Computed values

Q: What does PBE+D3(BJ) give for ReMoS$_2$Se$_2$ (Pm, monoclinic)?
A: The average DOS within approximately ±0.2 eV of the Fermi level is 0.454 states/eV per atom.

Q: What does LDA give for CrCTe (Pmn2$_1$, orthorhombic) (-1% biaxial strain in the (010) plane)?
A: The average DOS within approximately ±0.2 eV of the Fermi level is 0.372 states/eV per atom, the spin polarization near E$_F$ is 62.49 % and the maximum atom-resolved spin moment is 2.545 μB.

Task: estimate the r2SCAN+D3(BJ) result for Ba$_2$PbSnO$_6$ (P4/mmm, tetragonal) (+1% uniaxial strain along [110], other dimensions held) (remark: doubtful: the average over energy may be far from the value at the Fermi level itself, and can even change the other way).
Answer: average DOS within approximately ±0.2 eV of the Fermi level 0.192 states/eV per atom

Q: What does r2SCAN give for Ag$_6$SiSb (Pmm2, orthorhombic)?
A: The average DOS within approximately ±0.2 eV of the Fermi level is 0.231 states/eV per atom.

Q: What does PBE+SOC give for VGe2Sb (R3m)?
A: The average DOS within approximately ±0.2 eV of the Fermi level is 0.745 states/eV per atom and the avg. Fermi velocity v$_F$ is 2.484 10⁵ m/s.

Q: What does PBEsol give for CoV$_2$RuO$_6$ (R3, rhombohedral) (+2% biaxial strain in the (0001) plane)?
A: The average DOS within approximately ±0.2 eV of the Fermi level is 0.525 states/eV per atom, the spin polarization near E$_F$ is 99.63 %, the maximum atom-resolved spin moment is 1.024 μB, the E$_{strain}$ is 4.485 meV atom⁻¹ and the average in-plane stress (σ$_{xx}$ + σ$_{yy}$)/2 (tensile > 0) is 3.907 GPa.

Task: estimate the PBE result for antiperovskite Fe$_3$RhN.
Answer: average DOS within approximately ±0.2 eV of the Fermi level 0.918 states/eV per atom, spin polarization near E$_F$ -38.09 %, maximum atom-resolved spin moment 2.591 μB, Drude ħω_p (rms average over x, y and z) 4.458 eV and bulk resistivity × MFP, directional mean 9.088 10⁻¹⁶ Ω m²

Q: What does WC give for TaWAl$_6$ (P$\bar{6}$m2, hexagonal) (on the lattice of TaWCu6)?
A: The average DOS within approximately ±0.2 eV of the Fermi level is 0.442 states/eV per atom.

Task: estimate the PBE+rVV10L result for Re$_3$B (Cmcm, orthorhombic).
Answer: average DOS within approximately ±0.2 eV of the Fermi level 0.570 states/eV per atom

Task: estimate the PBE result for Fe$_3$Co$_2$Ni (P4/mmm, tetragonal) (+1% biaxial strain in the (100) plane).
Answer: average DOS within approximately ±0.2 eV of the Fermi level 1.050 states/eV per atom, spin polarization near E$_F$ -71.26 %, maximum atom-resolved spin moment 2.797 μB, E$_{strain}$ 0.586 meV atom⁻¹ and average in-plane stress (σ$_{xx}$ + σ$_{yy}$)/2 (tensile > 0) 1.053 GPa

Task: estimate the PBE result for ordered Sn$_{0.25}$Si$_{0.25}$Ge$_{0.5}$ (P$\bar{4}$m2, tetragonal) (+1.5% biaxial strain in the (100) plane).
Answer: average DOS within approximately ±0.2 eV of the Fermi level 0.038 states/eV per atom, E$_{strain}$ 4.219 meV atom⁻¹ and average in-plane stress (σ$_{xx}$ + σ$_{yy}$)/2 (tensile > 0) 1.798 GPa

Q: What does PBE give for HfTiC2 (Pmmn)?
A: The average DOS within approximately ±0.2 eV of the Fermi level is 0.149 states/eV per atom.